Computed values

Calculations on the (010) surface plane of orthorhombic VW<sub>2</sub>CN<sub>2</sub> (Amm2, No. 38) (5.7 Å film) with DFT (PBEsol) yield a density of states within about 0.2 eV of the Fermi level of 0.609 states/eV per atom. With DFT (PBE), we obtain for a slab cut parallel to the (001) plane of Ta<sub>2</sub>NbSi<sub>6</sub> (about 13 Å thick ({0001} on the underlying hexagonal axes)) a density of states within about 0.2 eV of the Fermi level of 0.655 states/eV per atom. With DFT (PBE), we obtain for the (001) surface plane of rock-salt TaC (Fm-3m, No. 225) (9.0 Å film) a density of states within about 0.2 eV of the Fermi level of 0.315 states/eV per atom. Calculations on the (110) surface plane of rock-salt ScS (Fm-3m, No. 225) (7.3 Å film) with DFT (PBE) yield a density of states within about 0.2 eV of the Fermi level of 0.556 states/eV per atom. Calculations on D023 TiAl<sub>3</sub> with DFT (PBE) yield a density of states within about 0.2 eV of the Fermi level of 0.351 states/eV per atom. With DFT (PBEsol), we obtain for monoclinic BaNi<sub>2</sub>As<sub>2</sub> (C2/m, No. 12) a density of states within about 0.2 eV of the Fermi level of 0.696 states/eV per atom. Calculations on tetragonal SnSb (I-4m2, No. 119) with AM05 yield a density of states within about 0.2 eV of the Fermi level of 0.520 states/eV per atom. With DFT (PBEsol), we obtain for the (010) surface plane of orthorhombic MnCoP (Pnma, No. 62) (3.4 Å film) a density of states within about 0.2 eV of the Fermi level of 0.855 states/eV per atom, a spin polarisation near the Fermi level of -17.84 % and a largest spin moment on one atom of 2.966 μB. Calculations on the (110) surface of MoGeSi (I4mm) (4.6 Å film) with DFT (PBE) yield a density of states within about 0.2 eV of the Fermi level of 0.742 states/eV per atom. With DFT (PBEsol), we obtain for the (010) surface plane of orthorhombic WNbO<sub>4</sub> (Cmmm, No. 65) (7.0 Å film) a density of states within about 0.2 eV of the Fermi level of 0.459 states/eV per atom. With DFT (PBEsol), we obtain for trigonal CdGeN<sub>2</sub> (P3m1, No. 156) a density of states within about 0.2 eV of the Fermi level of 0.123 states/eV per atom. With rSCAN, we obtain for TaTe2 (P63/mmc) a density of states within about 0.2 eV of the Fermi level of 0.722 states/eV per atom. Calculations on the (100) surface plane of orthorhombic HfPtSi<sub>2</sub> (Pmn2<sub>1</sub>, No. 31) (8.2 Å film) with DFT (PBE) yield a density of states within about 0.2 eV of the Fermi level of 0.390 states/eV per atom. With DFT (r2SCAN), we obtain for LaIrGe3 (I4mm) a density of states within about 0.2 eV of the Fermi level of 0.275 states/eV per atom. Calculations on beta-MoB with PW91 yield a density of states within about 0.2 eV of the Fermi level of 0.442 states/eV per atom and a mean Fermi velocity of 5.867 10⁵ m/s. With optB88-vdW, we obtain for the (010) surface plane of orthorhombic TaNbAsP (Imm2, No. 44) (6.9 Å film) a density of states within about 0.2 eV of the Fermi level of 0.520 states/eV per atom. Calculations on a (101) film of Ni2TlS2 (about 7 Å thick, with O for the outermost S) with DFT (PBEsol) yield a density of states within about 0.2 eV of the Fermi level of 0.951 states/eV per atom, a spin polarisation near the Fermi level of -34.91 % and a largest spin moment on one atom of 0.281 μB. Calculations on ScV2N2Br (P-6m2) with DFT (PBE) yield a density of states within about 0.2 eV of the Fermi level of 0.755 states/eV per atom, a shear modulus (Hill average) of 66.40 GPa, a Young's modulus (Hill average) of 173.2 GPa, an elastic constant C11 of 265.0 GPa, an elastic constant C12 of 58.84 GPa and an elastic constant C13 of 81.53 GPa. Calculations on the (11-20) surface plane of hexagonal BaAu<sub>2</sub> (P6/mmm, No. 191) (9.6 Å film) with DFT (r2SCAN) (remark: doubtful) yield a density of states within about 0.2 eV of the Fermi level of 0.254 states/eV per atom. With DFT (PBE), we obtain for the (001) surface of MoPt2-type VPt2 (Immm) (12.6 Å film) a density of states within about 0.2 eV of the Fermi level of 1.175 states/eV per atom. Calculations on the (001) surface of TaGeSi (C2) (6.7 Å film) with DFT (PBEsol) yield a density of states within about 0.2 eV of the Fermi level of 0.774 states/eV per atom. With optB88-vdW, we obtain for a (110) film of BeNi (about 11 Å thick) a density of states within about 0.2 eV of the Fermi level of 0.406 states/eV per atom. Calculations on the (111) surface plane of L12 LiAu<sub>3</sub> (4.6 Å film) with DFT (PBEsol) (remark: doubtful) yield a density of states within about 0.2 eV of the Fermi level of 0.202 states/eV per atom. With DFT (LDA), we obtain for the (010) surface of PdSe2 (Pa-3) (12.5 Å film) (remark: doubtful) a density of states within about 0.2 eV of the Fermi level of 0.492 states/eV per atom.